Calculated properties

Crystal; Symmetry; System; Theory; Remark; Result
m-HfO2; -; Si–F defect pair (Si_Hf–F_O), ground-state structure at each charge state q; HSE06; not checked against measurements; "relaxation volume in charge state -1 with the Fermi level at the valence band maximum 8.4 Å3; relaxation volume in charge state -1 with the Fermi level at the conduction band minimum 8.4 Å3; gradient of formation energy against tensile biaxial strain, (001) plane, charge -1, p-type limit (E_F at VBM) -108 meV/%; strain coefficient of the formation energy for uniaxial stress along [100], tension positive, charge state q = -1, E_F = VBM -109 meV/%"
wurtzite GaN; -; substitutional W on the Ga site (W_Ga), ground-state structure at each charge state q; DD-r2SCAN; not checked against measurements; "relaxation volume in charge state +3 with the Fermi level at the valence band maximum 8.3 Å3; relaxation volume in charge state +3 with the Fermi level at the conduction band minimum 26.4 Å3; gradient of formation energy against tensile biaxial strain, (001) plane, charge +3, p-type limit (E_F at VBM) -278 meV/%; strain coefficient of the formation energy for uniaxial stress along [100], tension positive, charge state q = +3, E_F = VBM -94 meV/%"
4H-SiC; P63mc; O–As defect pair (O_i–As_Si), ground-state structure at each charge state q; HSE06; not checked against measurements; "relaxation volume in charge state -1 with the Fermi level at the valence band maximum 11.4 Å3; relaxation volume in charge state -1 with the Fermi level at the conduction band minimum 11.1 Å3; gradient of formation energy against tensile biaxial strain, (001) plane, charge -1, p-type limit (E_F at VBM) -243 meV/%; minimum ∂E_form/∂ε over orientations, uniaxial tension along [100] with lateral relaxation, charge state -1, Fermi level at E_v -100 meV/%; formation energy change per unit tensile strain under [100] uniaxial stress, highest value over orientations, q = -1, E_F at the valence band maximum -88 meV/%"
diamond cubic Si; -; Ca in an interstitial position (Ca_i), ground-state structure at each charge state q; DD-r2SCAN; the spin is unsure; "defect relaxation volume for q = 0 18.8 Å3; slope of the defect formation energy versus biaxial strain in the (001) plane (tensile positive) for charge state 0 -147 meV/%; dE_f/dε for uniaxial stress ∥ [110] (ε > 0 in tension, q = 0, min. over orientations) -74 meV/%; strain derivative of the defect formation energy for uniaxial stress along [110] (tensile strain positive), charge state 0, maximum over defect orientations -64 meV/%"
β-Si3N4; -; C–B defect pair (C_Si–B_Si), ground-state structure at each charge state q; DD-r2SCAN; "the pair may not be bound; not checked against measurements"; "relaxation volume in charge state -1 with the Fermi level at the valence band maximum -17.7 Å3; relaxation volume in charge state -1 with the Fermi level at the conduction band minimum -19.9 Å3; gradient of formation energy against tensile biaxial strain, (001) plane, charge -1, p-type limit (E_F at VBM) 475 meV/%; minimum ∂E_form/∂ε over orientations, uniaxial tension along [100] with lateral relaxation, charge state -1, Fermi level at E_v 126 meV/%; formation energy change per unit tensile strain under [100] uniaxial stress, highest value over orientations, q = -1, E_F at the valence band maximum 152 meV/%"
α-Al2O3; -; substitutional Mg on the Al site (Mg_Al), ground-state structure at each charge state q; HSEsol; not checked against measurements; "relaxation volume in charge state +1 with the Fermi level at the valence band maximum 6.7 Å3; relaxation volume in charge state +1 with the Fermi level at the conduction band minimum 14.7 Å3"
trigonal W2C; P-31m; diffusion of interstitial H, highest saddle point along the three-dimensional migration path, H adjacent to 4 W and 3 C; r2SCAN; rough, from a coarse k-mesh; V_rel 2.4 Å3
α-quartz SiO2; P3221; substitutional Ir on the Si site (Ir_Si), ground-state structure at each charge state q; r2SCAN; not checked against measurements; defect relaxation volume for q = 0 35.7 Å3